Simulation summary

Within MS-PBEl, a substitutional lead atom (Pb_Cr) (14-fold site) in A15 chromium metal (1 of 32 replaced) is found to have a D(E) averaged from about 0.4 eV below to about 0.4 eV above EF of 0.778 states/eV per atom.
Substitutional tellurium on the selenium site (Te_Se) (4-fold site) in TiCr₄Se₈ in P3̄m1 (1 of 16 replaced) was studied in rMS-RPBEl, where its D(E) averaged from about 0.4 eV below to about 0.4 eV above EF equals 0.312 states/eV per atom, its spin polarisation of the electronic states near the Fermi level equals 51.70 %, its net spin magnetization integrated over the cell equals 23.58 μB and its largest on-site spin moment equals 3.095 μB.
Within HISS, TaW5Mo2 in Pbam is found to have a D(E) averaged from about 0.4 eV below to about 0.4 eV above EF of 0.290 states/eV per atom.
Within LDA, substitutional germanium on the oxygen site (Ge_O) (3-fold site) in Cu₂CaO₃ in Pmmn (1 of 24 replaced) is found to have a D(E) averaged from about 0.4 eV below to about 0.4 eV above EF of 0.267 states/eV per atom.